| Compound | Symmetry | Functional | Result |
|---|---|---|---|
| orthorhombic LiBa₃Nb₂O₁₁B₂F | Amm2 | DFT (PBEsol) | ε_∞ 4.10; min. optical phonon freq. (Γ point) 50 cm^-1; highest zone-centre vibrational frequency including the LO shift 1399 cm^-1; static birefringence 5.43; lowest polar phonon frequency 67 cm^-1 |
| hexagonal LiCaPO₄ (lithium calcium orthophosphate) | P6₃ | r2SCAN meta-GGA | ε_∞ 2.67; min. optical phonon freq. (Γ point) 61 cm^-1; highest zone-centre vibrational frequency including the LO shift 1142 cm^-1; mean infrared-active phonon frequency 122 cm^-1 |
| triclinic W₃AlO₈ | P1̄ | PBEsol+U, on the structure from r²SCAN+U | ε_∞ 5.78 |
| monoclinic Ba₅B₄O₁₀F₂ | C2/c | r2SCAN meta-GGA | ε_∞ 2.93; min. optical phonon freq. (Γ point) 47 cm^-1; highest zone-centre vibrational frequency including the LO shift 1430 cm^-1; lowest polar phonon frequency 56 cm^-1; static birefringence 0.85 |